Calculated properties

Within HSE06 hybrid DFT, Ru_Si in diamond cubic Si (Fd-3m) is found to have a minimum Ru–Si interatomic distance in charge state 0 of 2.31 Å and an off-centre displacement of the Ru atom at charge 0 of 0.05 Å. Ru_C in 4H-SiC (on the 2a site with 4 Si neighbours at a mean 1.89 Å) was studied in DD-RSH-CAM, where its minimum Ru–Si interatomic distance in charge state -1 equals 2.18 Å, its off-centre displacement of the Ru atom at charge -1 equals 0.54 Å, its minimum Ru–Si interatomic distance in charge state -2 equals 2.20 Å and its off-centre displacement of the Ru atom at charge -2 equals 0.62 Å.